Task: estimate the HSE06 hybrid DFT result for the Li–vacancy complex (Li_i–V_Si) in α-quartz SiO2 in P3221 (charge -2, spin 1/2, about C1 symmetry, nucleus: Si with 4 O at 1.60 to 1.64 Å, 1.6 Å from the atom with the most spin) (remark: HSE06, which gave the structure, may spread the hole too far; the isotropic part lacks core polarization).
Answer: ²⁹Si isotropic hf coupling (Axx + Ayy + Azz)/3 30.7 MHz and anisotropic part b of the silicon-29 hyperfine interaction (where A∥ = a + 2b) 1.30 MHz